| formula | symmetry | case | theory | remark | result |
|---|---|---|---|---|---|
| gadolinium copper arsenide GdCuAs2 | #129 | (103) surface | DFT-r2SCAN | - | work function 4.04 eV |
| Pt2Si(101) (I4/mmm) deposited on Bi4Ge3O12(110) (I-43d), lattice match 2 | - | - | r2SCAN+rVV10 | - | shortest distance across 1.63 Å; interface dipole -0.409 eV |
| ZrGe2(010) (Cmcm) deposited on ScGe2(010) (Cmcm), lattice match 2 | - | - | r2SCAN+rVV10 | - | work of separation 3.76 J/m²; shortest distance across 2.91 Å; contact potential -1.47 eV |
| Bi2SiO5(110) (Cmc21) deposited on Si(110) (Fd-3m), lattice match 2 | - | - | r2SCAN+rVV10 with HSE06 band edges | - | valence offset (film less substrate) -2.02 eV; conduction offset (film less substrate) 0.601 eV |
| barium tantalum oxide Ba3Ta4O12 | #229 | - | DFT-r2SCAN | - | calculated band gap 0.00 eV |
| Ta5B6(111) (Cmmm) deposited on SnS(100) (Pnma) | - | - | r2SCAN+rVV10 | this method failed a lab check: work of separation | work of separation 1.56 J/m² |
| Ni2Si(100) (Pnma) deposited on W(110) (Im-3m), lattice match 2 | - | - | r2SCAN+rVV10 | - | work of separation 4.80 J/m²; shortest distance across 2.35 Å; contact potential -0.393 eV |
| silver gallium aluminum telluride Ag2GaAlTe4 | #82 | - | DFT-r2SCAN | - | strain at the best match to Si(001) that keeps its symmetry 14.6 %; strain at the best simple match to Si(001) that keeps its symmetry 14.59 %; strain at the best simple match to Si(001) 14.6 % |